formula; symmetry; case; method; remark; result; experiment
ordered MgSn0.5Ge0.5O2; Cm; -1% uniaxial strain along [100]; DFT (LDA); doubtful; hole mass (harmonic mean over directions) 0.655 m_e; -
AlNO4; P3_121; -; DFT-r2SCAN; doubtful; hole mass (harmonic mean over directions) 6.830 m_e; -
ordered Sn0.5Si0.5O2; Pmma; -; revPBE; doubtful; hole mass (harmonic mean over directions) 1.604 m_e; -
Cd3Ga2SiO8; Cm; -; WC; doubtful; hole mass (harmonic mean over directions) 1.951 m_e; -
ScIn2GaO6; P-6m2; -; rVV10; doubtful; hole mass (harmonic mean over directions) 1.737 m_e; -
Mg3Se2Te; P6_3mc; -; DFT-PBEsol; -; hole mass (harmonic mean over directions) 0.532 m_e; -
galena (lead(II) sulfide); Fm-3m; +0.8% uniaxial strain along [001]; DFT-r2SCAN; -; "hole mass (harmonic mean over directions) 0.146 m_e; energy relative to the unstrained cell 0.617 meV/atom; uniaxial stress, positive in tension 1.033 GPa"; unstrained PbS (Fm-3m): hole mass 0.1 m_e
PbSnSSe; Pm; -3% biaxial strain in the (001) plane; rev-vdW-DF2; doubtful: the gap is so narrow that the bands may be inverted; hole mass (harmonic mean over directions) 0.353 m_e; -
ordered Ga0.5Al0.5Sb; Cm; -; DFT (LDA); doubtful: the gap is so narrow that the bands may be inverted; hole mass (harmonic mean over directions) 0.117 m_e; -
ordered Al1.5Ga0.5O3; R3; -; MS2; -; hole mass (harmonic mean over directions) 1.805 m_e; -
scandium aluminate; R32; at 8 GPa; DFT (LDA); doubtful; hole mass (harmonic mean over directions) 1.723 m_e; -
zirconium germanate; P2_1/c; -; LAK; -; hole mass (harmonic mean over directions) 1.944 m_e; -